InB3As2Sb2 (C2) by HSE12 -> theoretical band gap 0.9 eV
trigonal ordered KSe0.25S0.75 (P3m1) by DFT-HSE06 -> theoretical band gap 2.5 eV
monoclinic intermetallic Sr4ZnCdBi4 (Cm) by vdW-DF-cx (remark: doubtful: the gap is so narrow that the bands may be crossed or inverted) -> theoretical band gap 0.1 eV
monoclinic Li2RbPSeS3 (Cm) by DFT-r2SCAN -> theoretical band gap 2.6 eV
β-Bi2Ti4O11, under biaxial strain of +2% in the (001) plane by DFT-HSE06 -> theoretical band gap 3.6 eV [expt.: unstrained Bi2Ti4O11 (monoclinic, C2/c): optical gap 3.24 eV (powder, UV-Vis diffuse reflectance)]
hexagonal yttrium palladium phosphide (YPdP) (P63/mmc), (0001) in-plane biaxial strain of +3%, no out-of-plane cell relaxation by DFT-HSE06 -> theoretical band gap 0.0 eV
rhombohedral silver thallium bismuth chloride (Ag2TlBiCl6) (R3), under biaxial strain of +3% in the (0001) plane by WC -> theoretical band gap 2.5 eV
Mn4Co3Ni (P4/mmm) by PBEsol+DMFT -> theoretical band gap 0.0 eV
Fr2ZnF4 (I4/mmm) by DFT-HSE06 -> theoretical band gap 6.3 eV
monoclinic YScSe2O6F2 (Pm) by DSH -> theoretical band gap 7.1 eV
monoclinic In4AsPSb2 (Cm), +1.2% shear deformation between [010] and [100] by vdW-DF3-opt2 -> theoretical band gap 0.0 eV
TiSSe (R-3m) by HSE06+D3(BJ) -> theoretical band gap 0.0 eV
rhombohedral barium tin fluoride (BaSnF6) (R-3m) by DFT-HSE06 -> theoretical band gap 7.6 eV
GaBAs2 (R3m), -0.5% biaxial strain in the (10-10) plane by DFT-r2SCAN -> theoretical band gap 0.6 eV
tetragonal intermetallic TaFeNiGa (I-4m2) by HISS -> theoretical band gap 0.0 eV
trigonal intermetallic LiAu2ZnAl (P3m1) by DFT-HSE06 -> theoretical band gap 0.0 eV
rhombohedral beryllium zinc sulfide (Be3Zn2S5) (R3m) by DFT-HSE06 -> theoretical band gap 3.6 eV
orthorhombic indium aluminum sulfide (InAlS3) (Cmc21) by DD-r²SCANH+SOC -> theoretical band gap 3.6 eV
monoclinic MgCu2GeSe3Te (Cm) by HSEsol+SOC -> theoretical band gap 1.1 eV
monoclinic ScClI2 (C2/m) by DD-RSH-CAM -> theoretical band gap 4.5 eV
anti-ReO3 Cu3N by SCAN -> theoretical band gap 0.3 eV [expt.: band gap 1.75 eV]
tetragonal strontium telluride (SrTe2) (I4/mcm), using the CaTe2 cell parameters by DFT-HSE06 -> theoretical band gap 0.8 eV
monoclinic sodium lanthanum bismuth sulfide (Na2LaBiS4) (P2/m), uniaxial strain ε = +1.5% along [100] by DFT-r2SCAN -> theoretical band gap 2.2 eV
CsAuC2 (P4/mmm) by DFT-PBEsol -> theoretical band gap 1.8 eV